Compound, Space group, Case, Method, Isotropic average of the lattice thermal conductivity at 300 K at the r2SCAN level [W/m-K], "Lattice contribution to the thermal conductivity along the least conducting axis at 300 K, calculated by solving the BTE with the r²SCAN functional [W/m-K]", Ratio of largest to smallest principal lattice thermal conductivity at 300 K from the phonon Boltzmann equation at the r²SCAN level, Mode-averaged phonon linewidth normalized by frequency at 300 K with the r2SCAN meta-GGA [%], Wave-like tunneling fraction of the lattice thermal conductivity at 300 K from the Boltzmann transport equation with r2SCAN [%]
lithium peroxide, #189, temperature: 300, Boltzmann equation in r2SCAN, 7.95, 6.74, 1.54, 5.1, 14